r2SCAN gives Ag3In8Ga (Pm-3m) a Re ε_r at 633 nm wavelength of -31 and an imaginary part of the relative permittivity at 633 nm of 20.
r2SCAN gives Pt2MnAl (P4/mmm) a Re ε_r at 633 nm wavelength of -1.2 and an imaginary part of the relative permittivity at 633 nm of 23.